{"formula": "La2CoAlO6", "sg": "P4/mmm, #123", "xc": "PBE", "remark": "doubtful", "largest on-site spin moment [μB]": 0.999}
{"formula": "Gd2CoTiO6", "sg": "Fm-3m, #225", "xc": "HSE06", "remark": "doubtful: the run may have ended in a false, metastable or unconverged electronic or spin state", "largest on-site spin moment [μB]": 6.982}